Within r2SCAN, Zr$_{4}$PdZn in Cmmm, No. 65 is found to have an E$_{form}$ of -0.35 eV atom⁻¹.

Within LAK, Ta$_{2}$W$_{2}$Cu in I4/mmm, No. 139 is found to have an E$_{form}$ of 0.07 eV atom⁻¹.

Within PBEsol, BaSrBiF in P4/nmm, No. 129 is found to have an E$_{form}$ of -1.92 eV atom⁻¹.

Ba$_{4}$SbTe$_{2}$Cl in I4/mmm, No. 139 was studied in SevenNet-l3i5 (machine-learned potential), where its E$_{form}$ equals -1.73 eV atom⁻¹.